First-principles data

* galena (lead sulfide) (Fm-3m), sulfur-site tin: r2SCAN+rVV10 (remark: this charge state isn't settled) closest tin–lead distance, charge state 0 3.01 Å, off-center displacement of Sn (charge state 0) 0.00 Å